Computed values

compound & case & functional & remark & minimum energy thermochemically required for the reaction at 0 K [eV] \\
\hline
the gas-phase ion-pair formation e⁻ + NiF(iPr-amd) → Ni(iPr-amd)⁺ + F⁻ + e⁻ & iPr-amd: N,N'-diisopropylacetamidinato & B2GP-PLYP-D3(BJ)//ωB97X-D3(BJ) & not checked against measurements & 7.53 \\
gas-phase dissociative ionization e⁻ + SbCl3(PMe3) → SbCl2(PMe3) + Cl⁺ + 2 e⁻ & - & B2GP-PLYP-D3(BJ)//ωB97X-D3(BJ) & not checked against measurements & 16.21 \\
gas-phase DEA pathway of Nb(SiH$_{3}$)Cl$_{4}$ with NbCl$_{4}$⁻ as the ionic fragment and SiH$_{3}$ as the neutral fragment & - & CCSD(T)//ωB97X-D3(BJ) & not checked against measurements & -1.12 \\
gas-phase EI fragmentation HfCl$_{3}$(NSi$_{2}$H$_{6}$) + e⁻ → [HfCl$_{2}$(NSi$_{2}$H$_{6}$)]⁺ (rearrangement ion) + Cl + 2e⁻ & - & CCSD(T)//ωB97X-D3(BJ) & not checked against measurements & 11.57 \\
gas-phase dissociative ionization e⁻ + Ru(acac)2(cod) → Ru(acac)2 + cod⁺ + 2 e⁻ & acac: acetylacetonato, cod: 1,5-cyclooctadiene & ωB97M-V//ωB97X-D3(BJ) & not checked against measurements & 10.79 \\
gas-phase dissociative electron attachment e⁻ + Hf(OMe)4(SMe2) → Hf(OMe)4⁻ + Me2S & - & ωB97M-V//ωB97X-D3(BJ) & not checked against measurements & 1.19 \\
gas-phase dissociative electron attachment e⁻ + Mg(EtCp)F → MgF + EtCp⁻ & - & ωB97M-V//ωB97X-D3(BJ) & not checked against measurements & 1.82 \\
gas-phase dissociative electron attachment e⁻ + YCl2(NHtBu) → YCl2⁻ + NHtBu & - & CCSD(T)//ωB97X-D3(BJ) & not checked against measurements & 2.55 \\
gas-phase dissociative ionization e⁻ + Si(SiMe3)Cl3 → SiCl3⁺ + SiMe3 + 2 e⁻ & - & CCSD(T)//ωB97X-D3(BJ) & not checked against measurements & 11.45 \\
the gas-phase dissociative ionization e⁻ + VCpF → VF⁺ + Cp + 2 e⁻ & - & CCSD(T)//ωB97X-D3(BJ) & not checked against measurements & 12.23 \\
electron-induced fragmentation of TiCl$_{3}$(hmds) vapor into TiCl$_{3}$ + hmds⁺ (rearranged) + 2 e⁻ & hmds: bis(trimethylsilyl)amido & r²SCAN-D4//ωB97X-D3(BJ) & not checked against measurements & 9.56 \\
gas-phase dissociative ionization e⁻ + BMe2(dmp) → BMe(dmp) + CH3⁺ + 2 e⁻ & dmp: 3-dimethylaminopropyl & B2GP-PLYP-D3(BJ)//ωB97X-D3(BJ) & not checked against measurements & 13.74 \\